DFT results

Within r2SCAN-L, a substitutional Bi impurity at the Mg site (Bi_Mg) in AlB2-type magnesium diboride (substituted fraction x = 1/8) is found to have a near-Fermi-level density of states (DOS, window half-width ≈ 0.4 eV) of 0.210 states/eV per atom.